DFT results

PBEsol gives triclinic Fe4Sb3AsS4 (space group P1, #1) an enthalpy of mixing ΔH_mix from the P21/c end members FeSbS and FeAsS of 17.91 meV per atom.